Relaxed structures from a DFT study of these cases:
- a Ga vacancy with added H near the interface of amorphous HfO2 on amorphous InGaZnO4
- a Ga vacancy near the interface of amorphous HfO2 on amorphous InGaZnO4

They can include metastable forms and reference structures, such as a clean host or a free molecule. Learned potentials proposed many of the starting structures, and made any amorphous part.

A periodic cell (Ga19HHf40In20O160Zn20, charge -2), relaxed in r2SCAN:
260
Lattice="11 0 0 0 11 0 0 0 26.3517" pbc="T T T"
O 7.83 1.032 0.067
O 6.008 8.373 0.116
In 1.683 9.294 0.256
O 4.343 5.685 0.445
O 5.133 0.086 0.457
Ga 0.828 4.331 0.706
O 3.405 8.256 0.671
In 9.491 2.146 0.9
O 10.305 5.56 0.867
Zn 5.19 2.016 1.021
O 0.166 7.934 1.139
O 7.558 9.785 1.545
Zn 6.923 7.48 1.612
O 7.126 5.413 1.72
In 4.827 9.579 1.827
O 0.703 10.292 1.849
In 1.833 1.062 1.892
In 9.642 9.559 1.87
O 0.689 2.85 1.971
O 1.79 5.377 1.976
Zn 7.231 0.609 2.102
O 3.606 2.19 2.204
Ga 8.951 5.517 2.244
In 3.602 6.606 2.193
O 8.731 7.457 2.311
O 6.575 2.437 2.372
Ga 0.628 6.788 2.516
O 9.224 0.849 2.645
O 9.171 3.664 2.651
O 5.309 7.761 2.797
O 3.172 10.498 2.76
Zn 2.929 3.799 2.941
Zn 6.145 4.216 2.994
O 1.966 7.853 3.138
O 5.792 10.886 3.429
O 4.452 4.949 3.506
O 10.411 5.941 3.64
Ga 1.627 9.664 3.566
Zn 4.17 0.961 3.737
In 0.058 3.851 3.778
Zn 8.113 2.474 3.894
O 10.261 9.317 3.92
O 1.179 0.688 4.068
In 9.067 7.647 4.549
In 10.164 0.384 4.617
O 1.936 4.07 4.589
O 7.598 6.044 4.577
In 5.724 7.245 4.783
Ga 6.759 10.449 4.914
O 6.707 3.343 5.021
O 3.614 6.918 5.043
O 7.229 8.717 4.994
O 8.122 0.757 5.232
O 10.138 2.703 5.212
O 2.237 9.612 5.337
O 3.696 1.808 5.4
In 3.549 4.909 5.602
Ga 7.199 4.858 5.944
In 2.002 0.644 6.112
Zn 5.38 2.225 6.118
Ga 2.957 8.177 6.181
O 5.905 0.194 6.377
O 5.566 5.646 6.353
O 9.84 7.607 6.487
O 10.979 10.775 6.495
O 4.735 8.612 6.735
Ga 10.608 3.224 6.932
Ga 7.701 1.106 7.106
Zn 0.2 8.87 7.128
O 0.026 4.929 7.438
O 8.284 4.96 7.418
O 1.759 7.639 7.448
O 0.975 2.061 7.559
O 3.139 4.616 7.617
Ga 4.805 10.247 7.605
O 6.472 2.397 7.734
Ga 9.643 6.232 7.668
Zn 5.556 7.107 7.678
O 9.17 2.325 7.768
O 3.042 10.748 7.791
O 8.492 10.721 8.007
Zn 1.642 5.824 8.189
In 10.393 0.61 8.416
O 7.18 7.408 8.63
O 0.403 9.846 8.98
O 5.869 10.635 9.031
Zn 2.052 2.463 9.072
In 7.884 3.608 9.067
Ga 4.213 4.691 9.196
O 4.484 6.592 9.18
In 7.585 9.312 9.202
O 10.06 6.895 9.304
Ga 2.293 9.966 9.436
Zn 5.589 1.58 9.457
O 3.955 2.839 9.554
O 6.084 4.612 9.879
O 3.899 9.098 9.873
O 2.482 5.546 10.16
O 2.176 0.624 10.28
O 10.078 1.233 10.377
O 7.24 2.111 10.408
In 6.288 6.672 10.482
Ga 3.208 7.363 10.466
O 1.633 8.361 10.565
O 9.175 4.165 10.714
Ga 10.944 9.099 10.7
O 9.082 9.425 10.725
O 1.341 3.029 10.828
Ga 9.603 5.963 10.795
O 6.455 8.871 11.054
Ga 4.968 10.027 11.112
O 5.111 0.855 11.305
In 8.426 0.676 11.404
Zn 0.655 0.992 11.474
In 3.398 1.964 11.475
Ga 1.54 4.703 11.575
O 8.061 6.602 11.607
O 0.148 5.992 11.786
O 4.53 6.82 11.83
Zn 6.742 3.252 11.913
O 0.195 10.138 12.249
O 3.182 3.891 12.549
In 8.108 8.625 12.54
In 9.903 3.386 12.659
O 4.175 9.599 12.742
O 8.165 2.216 12.955
Ga 4.11 5.424 12.962
O 5.938 4.492 13.093
H 10.626 8.751 13.115
O 7.788 10.648 13.079
O 0.22 1.8 13.246
O 10.045 7.971 13.283
O 2.843 1.232 13.361
O 0.765 4.3 13.441
O 2.345 6.405 13.497
Zn 5.159 8.169 13.451
Zn 7.478 5.852 13.589
O 9.217 4.988 13.832
Hf 0.273 6.379 13.902
O 6.896 7.653 13.877
Zn 10.973 10.917 13.973
Hf 1.968 2.808 14.168
Zn 3.541 10.615 14.18
Hf 7.804 0.943 14.7
O 4.449 5.708 14.767
O 6.156 2.258 15.101
O 1.176 7.94 15.12
O 9.463 0.045 15.301
O 4.418 8.352 15.309
Hf 5.544 4.164 15.356
Hf 2.954 6.948 15.459
O 9.095 2.501 15.62
O 3.599 2.973 15.636
O 7.209 5.229 15.65
O 0.986 10.852 15.617
O 0.979 2.503 15.831
O 10.473 5.938 15.752
O 6.527 10.822 15.873
Hf 9.103 4.469 15.991
O 3.907 10.802 16.023
O 2.028 5.226 16.155
Hf 4.919 1.357 16.508
Hf 10.545 1.247 16.63
Hf 5.679 9.117 16.701
Hf 0.99 9.34 16.871
O 7.341 8.015 16.958
O 2.284 7.642 17.344
Hf 2.068 3.382 17.35
O 5.465 4.213 17.363
Hf 0.609 6.167 17.449
O 10.558 7.941 17.368
O 10.892 4.108 17.461
O 4.946 7.346 17.815
O 10.44 10.458 17.838
O 8.344 4.664 17.859
Hf 6.61 6.061 18.039
O 6.027 1.445 18.143
O 9.403 1.869 18.234
O 3.595 2.217 18.163
Hf 8.854 8.622 18.212
O 2.258 10.096 18.249
O 1.131 1.795 18.36
O 5.091 9.849 18.559
O 2.09 5.002 18.702
O 7.908 10.333 18.672
Hf 3.466 8.419 19.013
Hf 5.257 3.192 19.204
Hf 9.795 3.735 19.185
O 7.98 7.071 19.215
O 10.561 5.918 19.289
Hf 2.546 0.74 19.537
Hf 9.564 0.372 19.592
O 5.749 5.275 19.671
Hf 6.274 0.159 19.81
O 1.6 7.698 19.806
O 9.871 8.697 20.053
O 4.539 1.229 20.346
O 6.84 2.518 20.252
Hf 1.319 5.66 20.434
O 0.422 0.075 20.532
O 8.596 4.706 20.467
O 2.952 9.887 20.593
O 9.646 2.15 20.707
O 0.39 3.9 20.695
O 4.219 7.548 20.68
O 4.106 3.776 20.786
Hf 9.197 6.619 20.869
O 8.064 0.129 20.991
Hf 0.691 9.052 21.06
O 2.223 1.873 21.278
O 5.947 9.831 21.485
Hf 4.619 5.67 21.569
Hf 0.338 2.135 21.814
Hf 7.567 3.551 21.788
O 0.073 6.892 21.8
O 7.888 7.742 21.901
O 2.505 5.872 22.026
Hf 4.115 9.17 22.242
Hf 4.074 2.272 22.286
O 6.445 5.175 22.266
Hf 7.87 9.706 22.422
O 2.007 8.636 22.607
O 10.036 9.483 22.596
O 3.993 0.177 22.824
O 8.849 5.458 22.836
O 6.111 2.406 22.893
O 5.032 7.34 23.112
O 4.096 4.233 23.207
O 8.692 2.781 23.299
O 0.572 0.736 23.439
O 0.357 3.316 23.483
Hf 1.475 6.91 23.461
Hf 7.188 6.662 23.566
O 8.467 0.032 24.045
O 7.196 8.703 24.137
O 3.196 2.067 24.264
Hf 9.647 4.352 24.352
Hf 10.361 10.368 24.393
O 3.899 9.23 24.507
O 6.072 0.261 24.561
Hf 7.244 1.958 24.583
O 0.04 5.964 24.606
O 2.902 6.301 24.723
Hf 4.071 0.204 24.857
O 5.836 5.78 24.895
O 0.564 8.581 24.909
Hf 1.149 2.025 24.97
Hf 3.953 4.318 25.164
O 8.447 6.33 25.23
Hf 4.537 7.387 25.315
O 8.169 3.588 25.615
O 5.507 3.028 25.733
Hf 7.228 9.995 25.795
O 10.742 0.776 25.912
O 10.701 3.304 25.917
Hf 10.107 7.228 25.882
O 9.254 9.213 25.941
O 2.207 3.658 25.993
O 2.33 0.358 26.101
Zn 6.773 4.78 26.286

A periodic cell (Ga19HHf40In20O160Zn20, charge -2), relaxed in r2SCAN:
260
Lattice="11 0 0 0 11 0 0 0 26.3517" pbc="T T T"
O 7.844 1.072 0.065
O 6.001 8.404 0.13
In 1.684 9.323 0.261
O 5.152 0.099 0.448
O 4.33 5.702 0.439
Ga 0.788 4.354 0.714
O 3.397 8.272 0.659
O 10.275 5.575 0.845
In 9.5 2.149 0.931
Zn 5.171 2.032 1.019
O 0.168 7.941 1.139
O 7.559 9.812 1.545
Zn 6.9 7.475 1.615
O 7.106 5.42 1.714
In 4.823 9.581 1.813
O 0.677 10.302 1.839
In 1.805 1.067 1.895
In 9.628 9.561 1.877
O 0.657 2.851 1.968
O 1.768 5.384 1.98
Zn 7.218 0.622 2.103
O 3.584 2.183 2.197
Ga 8.931 5.518 2.228
In 3.586 6.606 2.193
O 6.574 2.438 2.337
O 8.716 7.458 2.287
Ga 0.614 6.799 2.525
O 9.208 0.87 2.684
O 9.157 3.673 2.656
O 3.154 10.494 2.72
O 5.284 7.76 2.8
Zn 2.903 3.805 2.901
Zn 6.149 4.197 2.986
O 1.962 7.858 3.124
O 5.768 10.881 3.411
O 4.445 4.917 3.477
O 10.394 5.938 3.631
Ga 1.631 9.663 3.564
Zn 4.131 0.942 3.732
In 0.029 3.841 3.797
Zn 8.134 2.422 3.893
O 10.238 9.282 3.911
O 1.173 0.623 4.083
O 7.568 6.002 4.534
In 9.044 7.616 4.541
O 1.92 4.02 4.564
In 10.161 0.322 4.66
In 5.673 7.201 4.784
Ga 6.734 10.387 4.876
O 6.692 3.269 4.982
O 3.556 6.822 5.019
O 7.2 8.658 4.967
O 8.109 0.663 5.239
O 10.133 2.627 5.2
O 2.288 9.558 5.314
O 3.666 1.755 5.41
In 3.551 4.81 5.579
Ga 7.174 4.798 5.877
In 1.992 0.535 6.147
Zn 5.378 2.12 6.082
Ga 2.9 8.08 6.161
O 5.546 5.572 6.322
O 5.875 0.088 6.351
O 9.834 7.513 6.468
O 10.967 10.679 6.524
O 4.701 8.494 6.692
Ga 10.617 3.076 6.939
Ga 7.706 0.953 7.106
O 8.263 4.84 7.344
Zn 0.135 8.768 7.264
O 0.024 4.801 7.392
O 1.74 7.528 7.458
O 0.982 1.939 7.589
O 3.145 4.489 7.593
Ga 9.636 6.092 7.589
Ga 4.779 10.128 7.568
O 6.459 2.251 7.689
Zn 5.503 7.014 7.673
O 9.179 2.181 7.763
O 3.027 10.629 7.815
O 8.507 10.598 8.035
Zn 1.643 5.687 8.13
In 10.4 0.475 8.516
O 7.134 7.325 8.613
In 7.79 3.452 8.93
O 0.388 9.709 9.037
O 5.856 10.45 8.988
Zn 2.135 2.171 9.08
Ga 4.198 4.53 9.174
O 4.44 6.454 9.166
O 9.966 6.737 9.24
In 7.614 9.2 9.24
Zn 5.574 1.37 9.453
O 3.984 2.666 9.55
Ga 2.212 9.784 9.472
O 6.041 4.487 9.872
O 3.833 8.93 9.909
O 2.465 5.391 10.15
O 2.241 0.439 10.317
O 7.237 1.92 10.313
In 6.239 6.589 10.432
O 10.095 1.25 10.46
Ga 3.161 7.208 10.483
O 8.819 4.043 10.698
Ga 9.443 5.809 10.673
O 1.568 8.168 10.672
O 1.417 2.784 10.84
O 9.119 9.461 10.79
O 6.456 8.745 11.07
Ga 4.922 9.836 11.149
O 5.156 0.64 11.306
Ga 10.956 8.842 11.272
In 8.408 0.573 11.41
Zn 0.699 0.884 11.494
In 3.472 1.75 11.525
Ga 1.644 4.446 11.524
O 10.937 5.328 11.628
O 7.986 6.493 11.572
Zn 6.984 3.296 11.713
O 4.494 6.675 11.833
O 0.389 10.196 12.443
In 9.976 3.285 12.45
O 3.337 3.73 12.465
In 8.173 8.564 12.521
O 10.201 7.73 12.674
Ga 4.452 5.128 12.785
O 4.196 9.426 12.807
O 8.223 2.164 12.916
O 6.131 4.39 13.046
O 7.841 10.585 13.156
O 0.253 1.84 13.282
O 1.081 4.313 13.416
O 2.915 1.117 13.451
Zn 7.568 5.767 13.523
Zn 5.304 8.096 13.502
Hf 0.048 6.144 13.631
O 1.897 6.817 13.698
O 9.306 4.823 13.795
O 7.046 7.577 13.891
H 1.467 8.846 14.132
Zn 10.891 10.994 14.066
Hf 2.009 2.716 14.206
Zn 3.377 10.382 14.257
O 4.31 5.587 14.578
Hf 7.798 0.991 14.697
O 1.95 8.97 14.964
O 6.135 2.309 15.145
O 9.441 0.136 15.387
Hf 5.549 4.207 15.402
Hf 2.962 6.999 15.356
O 4.631 8.163 15.362
O 7.244 5.22 15.537
O 10.528 6.112 15.631
O 0.946 0.196 15.743
O 9.039 2.593 15.668
O 3.586 2.959 15.691
O 0.924 2.734 15.845
O 6.537 10.89 15.901
Hf 9.146 4.561 15.984
O 3.985 10.683 16.097
O 2.075 5.365 16.213
Hf 4.904 1.342 16.512
Hf 10.511 1.44 16.677
Hf 5.676 9.187 16.735
Hf 1.065 9.618 16.922
O 7.365 8.107 16.991
O 2.23 7.788 17.202
O 10.616 8.14 17.23
Hf 2.078 3.508 17.356
O 10.845 4.276 17.438
O 5.46 4.37 17.376
Hf 0.614 6.316 17.427
O 8.333 4.838 17.826
O 4.946 7.467 17.922
O 10.449 10.622 17.904
O 5.997 1.536 18.144
Hf 6.628 6.203 18.118
O 3.579 2.317 18.204
Hf 8.908 8.767 18.195
O 9.363 2.029 18.297
O 2.292 10.261 18.307
O 1.104 1.968 18.394
O 5.101 9.945 18.622
O 2.075 5.126 18.709
O 7.923 10.446 18.689
Hf 3.479 8.524 19.044
Hf 5.257 3.291 19.207
Hf 9.79 3.885 19.195
O 8.001 7.231 19.241
O 10.557 6.067 19.266
Hf 9.546 0.518 19.632
Hf 2.542 0.899 19.595
O 5.748 5.391 19.708
Hf 6.265 0.247 19.828
O 1.601 7.82 19.766
O 9.91 8.798 20.034
O 6.838 2.617 20.244
O 4.535 1.324 20.375
O 8.556 4.839 20.436
Hf 1.314 5.786 20.431
O 0.405 0.218 20.566
O 2.928 9.999 20.629
O 0.365 4.035 20.696
O 4.202 7.657 20.704
O 9.601 2.307 20.763
O 4.12 3.861 20.793
Hf 9.206 6.733 20.869
O 8.056 0.224 21.021
Hf 0.702 9.176 21.071
O 2.216 2.011 21.323
O 5.944 9.918 21.506
Hf 4.624 5.753 21.59
Hf 0.318 2.263 21.846
Hf 7.614 3.618 21.789
O 0.081 7 21.795
O 7.898 7.821 21.92
O 2.505 5.96 22.02
Hf 4.091 2.364 22.308
O 6.451 5.23 22.275
Hf 4.108 9.254 22.263
Hf 7.856 9.785 22.44
O 2.005 8.718 22.618
O 10.043 9.564 22.586
O 3.984 0.263 22.839
O 8.858 5.497 22.819
O 6.137 2.486 22.891
O 5.032 7.397 23.111
O 4.094 4.309 23.211
O 8.721 2.834 23.319
O 0.551 0.821 23.44
O 0.377 3.41 23.509
Hf 1.469 6.985 23.468
Hf 7.191 6.71 23.567
O 8.47 0.087 24.054
O 7.183 8.76 24.147
O 3.205 2.15 24.291
Hf 9.627 4.427 24.384
Hf 10.362 10.425 24.398
O 3.916 9.292 24.506
O 6.077 0.323 24.554
Hf 7.261 2.013 24.584
O 0.04 6.027 24.605
O 2.893 6.358 24.721
Hf 4.077 0.269 24.868
O 5.839 5.843 24.899
O 0.561 8.633 24.909
Hf 1.142 2.074 24.981
Hf 3.921 4.354 25.172
O 8.459 6.369 25.205
Hf 4.536 7.431 25.308
O 8.132 3.654 25.605
O 5.48 3.07 25.744
Hf 7.215 10.043 25.801
O 10.757 0.803 25.927
O 10.668 3.32 25.918
Hf 10.101 7.279 25.884
O 9.249 9.254 25.936
O 2.176 3.708 26.006
O 2.332 0.397 26.099
Zn 6.706 4.79 26.296

A periodic cell (Ga19HHf40In20O160Zn20, charge -2), relaxed in r2SCAN:
260
Lattice="11 0 0 0 11 0 0 0 26.3517" pbc="T T T"
O 7.852 1.06 0.069
O 6.008 8.384 0.12
In 1.679 9.305 0.259
O 4.336 5.693 0.439
O 5.147 0.089 0.462
Ga 0.804 4.327 0.706
O 3.402 8.265 0.665
In 9.531 2.108 0.934
O 10.296 5.563 0.865
Zn 5.183 2.021 1.023
O 0.16 7.935 1.143
O 7.569 9.795 1.541
Zn 6.918 7.471 1.608
O 7.122 5.406 1.715
In 4.826 9.577 1.826
In 1.832 1.054 1.901
In 9.638 9.535 1.89
O 0.694 10.289 1.86
O 0.663 2.831 1.968
O 1.782 5.364 1.975
Zn 7.226 0.607 2.107
O 3.597 2.187 2.212
Ga 8.945 5.513 2.249
In 3.596 6.604 2.188
O 8.72 7.451 2.323
O 6.563 2.424 2.383
Ga 0.623 6.779 2.515
O 9.217 0.848 2.686
O 9.168 3.661 2.664
O 5.303 7.755 2.797
O 3.168 10.493 2.762
Zn 2.923 3.804 2.932
Zn 6.154 4.207 2.998
O 1.967 7.842 3.129
O 5.791 10.87 3.438
O 4.456 4.938 3.5
O 10.411 5.935 3.646
Ga 1.629 9.65 3.573
Zn 4.171 0.954 3.742
In 0.048 3.836 3.796
Zn 8.116 2.448 3.898
O 10.255 9.292 3.939
O 1.169 0.66 4.091
O 1.933 4.06 4.585
O 7.603 6.023 4.574
In 9.072 7.622 4.581
In 10.161 0.349 4.66
In 5.714 7.224 4.78
Ga 6.747 10.42 4.928
O 6.714 3.324 5.024
O 3.6 6.883 5.047
O 7.225 8.69 5.004
O 10.146 2.693 5.246
O 8.118 0.724 5.252
O 2.241 9.578 5.339
O 3.69 1.789 5.409
In 3.567 4.87 5.594
Ga 7.208 4.841 5.942
In 1.998 0.602 6.127
Zn 5.383 2.19 6.115
Ga 2.939 8.137 6.189
O 5.574 5.629 6.349
O 5.889 0.159 6.39
O 9.845 7.559 6.529
O 10.978 10.721 6.54
O 4.72 8.582 6.726
Ga 10.615 3.182 6.979
Ga 7.713 1.071 7.116
Zn 0.188 8.819 7.217
O 8.278 4.945 7.432
O 1.767 7.584 7.48
O 0.979 2.01 7.577
O 3.162 4.549 7.608
O 0 4.887 7.554
Ga 4.773 10.21 7.609
O 6.477 2.363 7.723
Ga 9.628 6.219 7.745
Zn 5.557 7.095 7.671
O 9.181 2.271 7.794
O 3.008 10.702 7.807
O 8.482 10.683 8.024
Zn 1.673 5.749 8.174
In 10.396 0.515 8.48
O 7.171 7.408 8.634
Zn 2.134 2.348 9.037
In 7.869 3.563 9.032
O 5.838 10.576 9.04
O 0.356 9.715 9.074
Ga 4.222 4.645 9.201
O 4.484 6.552 9.165
In 7.595 9.298 9.249
O 9.952 6.919 9.403
Zn 5.592 1.517 9.457
Ga 2.213 9.89 9.472
O 3.994 2.783 9.552
O 6.082 4.579 9.908
O 3.846 9.038 9.857
O 2.519 5.475 10.155
O 2.212 0.566 10.284
O 10.066 1.245 10.401
O 7.217 2.083 10.379
In 6.262 6.665 10.465
Ga 3.196 7.303 10.471
O 1.629 8.288 10.704
O 1.421 2.953 10.803
O 8.986 4.132 10.805
O 9.088 9.546 10.78
Ga 9.515 5.912 10.865
Ga 10.847 8.767 10.944
O 6.443 8.853 11.08
Ga 4.931 9.975 11.081
O 5.134 0.782 11.321
In 8.381 0.705 11.409
Zn 0.674 1.118 11.416
In 3.448 1.915 11.487
Ga 1.583 4.613 11.569
O 7.972 6.581 11.638
O 0.136 5.761 11.696
Zn 6.867 3.417 11.815
O 4.53 6.811 11.828
O 0.538 10.18 12.26
H 1.429 9.807 12.375
In 8.161 8.628 12.548
O 3.202 3.864 12.552
In 9.904 3.393 12.738
O 10.207 7.901 12.656
O 4.09 9.557 12.716
Ga 4.138 5.4 12.94
O 8.145 2.248 12.955
O 5.95 4.521 13.089
O 7.847 10.66 13.115
O 0.209 1.774 13.245
O 2.853 1.208 13.368
O 2.297 6.416 13.43
Zn 5.178 8.184 13.431
O 0.778 4.281 13.48
Zn 7.443 5.9 13.602
O 9.213 5.057 13.804
Hf 0.226 6.46 13.755
O 6.926 7.731 13.917
Zn 10.963 10.914 13.998
Hf 1.984 2.797 14.176
Zn 3.601 10.61 14.192
Hf 7.813 0.983 14.699
O 4.416 5.723 14.741
O 1.139 8.008 15.046
O 6.17 2.295 15.119
O 9.479 0.079 15.306
Hf 5.545 4.2 15.35
O 4.406 8.358 15.285
Hf 2.901 6.981 15.382
O 9.129 2.557 15.584
O 3.608 2.993 15.629
O 7.21 5.27 15.633
O 1.007 10.897 15.619
O 10.492 6.007 15.681
O 0.999 2.53 15.842
O 6.538 10.855 15.871
Hf 9.127 4.533 15.967
O 3.943 10.806 16.031
O 2.049 5.267 16.158
Hf 4.937 1.383 16.514
Hf 10.557 1.295 16.634
Hf 5.666 9.143 16.682
Hf 0.989 9.378 16.861
O 7.339 8.052 16.953
Hf 2.087 3.427 17.345
O 2.273 7.689 17.295
O 10.549 7.981 17.343
O 10.883 4.162 17.422
O 5.468 4.252 17.356
Hf 0.603 6.206 17.408
O 8.354 4.72 17.833
O 4.949 7.392 17.816
O 10.448 10.503 17.837
Hf 6.608 6.101 18.033
O 6.04 1.484 18.145
O 9.397 1.913 18.217
O 3.602 2.247 18.156
Hf 8.852 8.659 18.206
O 2.257 10.137 18.242
O 1.128 1.855 18.371
O 5.093 9.888 18.548
O 2.088 5.036 18.692
O 7.912 10.373 18.668
Hf 3.462 8.455 18.998
Hf 5.263 3.228 19.203
Hf 9.801 3.78 19.166
O 7.975 7.112 19.212
O 10.562 5.954 19.267
Hf 2.546 0.777 19.537
Hf 9.563 0.416 19.584
O 5.744 5.313 19.663
Hf 6.273 0.185 19.807
O 1.598 7.737 19.785
O 9.873 8.723 20.044
O 4.54 1.258 20.343
O 6.84 2.555 20.253
O 8.59 4.739 20.443
Hf 1.316 5.7 20.417
O 0.416 0.109 20.528
O 2.95 9.921 20.587
O 9.648 2.192 20.687
O 0.385 3.942 20.692
O 4.213 7.583 20.667
O 4.11 3.803 20.782
Hf 9.197 6.648 20.854
O 8.068 0.158 20.991
Hf 0.689 9.084 21.052
O 2.222 1.905 21.283
O 5.949 9.856 21.477
Hf 4.617 5.702 21.561
Hf 0.334 2.173 21.811
Hf 7.582 3.582 21.786
O 0.071 6.922 21.787
O 7.895 7.763 21.901
O 2.503 5.901 22.012
Hf 4.113 9.196 22.234
Hf 4.079 2.3 22.285
O 6.441 5.199 22.257
Hf 7.871 9.728 22.417
O 2.006 8.661 22.598
O 10.037 9.503 22.591
O 3.999 0.204 22.823
O 8.843 5.46 22.82
O 6.124 2.437 22.895
O 5.026 7.361 23.098
O 4.091 4.253 23.203
O 8.726 2.778 23.272
O 0.563 0.759 23.435
O 0.372 3.34 23.486
Hf 1.473 6.931 23.451
Hf 7.185 6.679 23.561
O 8.47 0.049 24.045
O 7.183 8.728 24.131
O 3.196 2.088 24.268
Hf 9.645 4.368 24.341
Hf 10.364 10.378 24.39
O 3.906 9.251 24.5
O 6.077 0.287 24.567
Hf 7.271 1.97 24.566
O 0.04 5.978 24.597
O 2.898 6.322 24.716
Hf 4.079 0.224 24.858
O 5.832 5.808 24.89
O 0.568 8.593 24.907
Hf 1.147 2.035 24.967
Hf 3.935 4.329 25.161
O 8.452 6.364 25.209
Hf 4.535 7.405 25.307
O 8.129 3.636 25.546
O 5.484 3.051 25.75
Hf 7.23 10.01 25.795
O 10.763 0.768 25.919
O 10.672 3.297 25.916
Hf 10.109 7.239 25.875
O 9.255 9.222 25.933
O 2.186 3.672 25.991
O 2.341 0.366 26.108
Zn 6.733 4.776 26.287
